crystal; space group; case; functional; result
Ga₅AlN₅As; #143; neutral N-site vacancy (site 3 of 3), simulation box of 36 atoms; r2SCAN+rVV10; "total magnetization of the cell 1.001 μB; largest on-site spin moment 0.243 μB"
CoMnS₃ (cobalt manganese sulfide); #11; -; MACE-MPA-0 (machine-learned potential); atomic volume 16.0 Å³/atom